At the r2SCAN+rVV10 level, single Rh atom on freestanding 1T-ZrS₂ monolayer with two S vacancies at nearest sites on opposite faces (in its most strongly bound position) (remark: the spin state depends on the k-mesh) shows a Hirshfeld spin population of Rh, N↑ − N↓ of 0.00 μ_B and a total magnetisation of 1 μ_B.